First-principles data

With r²SCAN+rVV10, we obtain for the reaction GeCl4 → GeCl3* + Cl* on amorphous HfO2 with 6.7 OH per nm² (1.19 nm² cell) (remark: one patch of a glass that a learned potential made) a final-state (FS) bond length of the new Ge–O bond of 1.81 Å and a final-state (FS) bond length of the new Cl–Hf bond of 2.57 Å.